First-principles data

GaS, sheet; PBE; VBM depth below vacuum: 6.22 eV
Ca2MnMoO6 (R-3m); r2SCAN; net magnetic moment μ: 0.00 Bohr magnetons per atom
ScGaN2 (R-3m), +1% biaxial strain in the (0001) plane, other dimensions held; PBEsol; nearest-neighbor distance averaged over all atoms: 2.177 Å; minimum first-shell coordination distance d_min of Sc: 2.213 Å; d_max from Sc to its first coordination shell: 2.213 Å
MgLuIn3Al3 (P-4m2); PET-OMat-S (machine-learned potential); incompressibility: 56 GPa
ZrTiSi4 (P2/c, No. 13); SevenNet-0 (machine-learned potential); volume per atom: 15.4 Å3/atom
cubic perovskite potassium cadmium trifluoride; PBE0; calculated smallest direct gap: 7.627 eV
Ca2Ni7B3 (P6/mmm, No. 191); PBE; cell parameter a: 5.052 Å; c: 12.81 Å
HfZr2S6, 2D form, uniaxially strained in-plane by +0.75%, normal to a shortest lattice vector; PBEsol; cell parameter a: 3.615 Å; b-axis length: 18.94 Å; nearest-neighbor distance averaged over all atoms: 2.538 Å; vertical distance between the top and bottom atoms: 2.898 Å; minimum first-shell coordination distance d_min of Hf: 2.530 Å; d_max from Hf to its first coordination shell: 2.531 Å
fluorite-type tin(IV) oxide (Fm-3m, No. 225), with the lattice vectors of ZrO2; PBE; lowest zone-center optical phonon frequency (negative if imaginary): 312.3 cm⁻¹
HfZrVSe6, 2D form, biaxial strain ε_∥ = +2%; LDA; density of electronic states g(E) within roughly 0.2 eV on either side of the Fermi level: 0.675 states/eV per atom; spin polarization near the Fermi level: 38.24 %; maximum spin magnetic moment on a single atom: 1.641 μ_B
HfTiC (R3m, No. 160), under biaxial strain of +0.5% in the (10-10) plane; PBEsol; cell parameter a: 3.168 Å; c: 14.97 Å; volumetric mass density: 9.089 g/cm³; nearest-neighbor distance averaged over all atoms: 2.157 Å; minimum first-shell coordination distance d_min of C: 2.107 Å; d_max from C to its first coordination shell: 2.265 Å
SnSi2Ge3 (Imm2, No. 44), -0.5% uniaxial deformation along [001]; PBEsol; energy difference ΔE with respect to the unstrained lattice: 0.177 meV/atom; uniaxial stress (+ tensile, − compressive): -0.446 GPa